Computed values

| crystal | space group | case | theory | remark | result |
|---|---|---|---|---|---|
| IGZO (InGaZnO<sub>4</sub>) | P2/m | Se incorporated on the O sublattice (Se<sub>O</sub>), ordered-cation cell, O site, neighbours 1 Ga + 3 In, d<sub>avg</sub> = 2.15 Å, M = 0 μB (q = +6), M = 1 μB (q = +5), metastable at q = +6 | HISS | it has rearranged away from the named sites; the same atoms are lower as another defect; one charge is never the lowest (negative U); an unsure charge correction; such values missed their lab check | relaxation energy (charge +6, from the geometry of charge +5) 3.08 eV |
| α-cristobalite SiO2(101) with 4.9 NH2 per nm² | - | band of the rock of CH3 bonded to C (mixed with the rock of CH2 bonded to C and N; the 4th highest in wavenumber of 4 such; 2 modes per cell) at the reacting site after the step N-H* + Hf(NEtMe)4 → N-Hf(NEtMe)3* + HNEtMe, 1.6 nm² cell | rev-vdW-DF2 | not checked against measurements; one of several forms of this termination; the product may have lower forms | infrared intensity (per cell, field normal to the surface) 0.9 km/mol |